r²SCAN predicts that Be3CdZn3S7 in R3m has a heat of formation of -1.00 eV/atom.

AM05 predicts that tetragonal CMgScZr2 in P4/mmm has a heat of formation of -0.34 eV/atom.

MACE-MPA-0 (machine-learned potential) predicts that monoclinic CaNbO6Sb in Cm has a heat of formation of -2.44 eV/atom.

TM gives tetragonal AlGaSe5 in I-4 a heat of formation of -0.49 eV/atom.

r²SCAN predicts that trigonal CsInO8W2 in P-3m1 has a heat of formation of -2.26 eV/atom.

LDA predicts that L10 PtZn has a heat of formation of -0.58 eV/atom.

rVV10 gives CsPN2 in Fd-3m a heat of formation of -0.43 eV/atom.

HSE gives Nb3V in Cmcm (remark: doubtful: it includes the strain energy of another functional's geometry) a heat of formation of 0.06 eV/atom.

LDA predicts that tetragonal Au2Bi2O2SSe in P4mm has a heat of formation of -0.65 eV/atom.

GGA-PBEsol predicts that tetragonal CuSiSr in I4_1md has a heat of formation of -0.33 eV/atom.

r²SCAN predicts that Ti5VCN5 in P3m1 has a heat of formation of -1.68 eV/atom.

r2SCAN+rVV10 gives monoclinic SSe4SnTeW2 in Cm a heat of formation of -0.35 eV/atom.

MS1 gives hexagonal GePdRu in P6_3/mmc a heat of formation of -0.21 eV/atom.

r²SCAN predicts that monoclinic AlCo3Pt2 in P2/m (remark: doubtful: the cell isn't fully relaxed) has a heat of formation of -0.22 eV/atom.

AM05 predicts that monoclinic Ag3AuPd6Sn2 in Cm (remark: doubtful: it includes the strain energy of another functional's geometry) has a heat of formation of -0.32 eV/atom.

rVV10 predicts that monoclinic CoMnNi2Te8 in C2/m (remark: not the ground state) has a heat of formation of -0.16 eV/atom.